crystal	symmetry	functional	shear modulus G [GPa]	E [GPa]
SrLa2Te4	I-42d	r²SCAN	25	63
HfMoN2	No. 62	r²SCAN	174	439
NiPt3Si4	No. 11	r²SCAN	84	220
Ba2SrIr	No. 71	r²SCAN+rVV10	9	23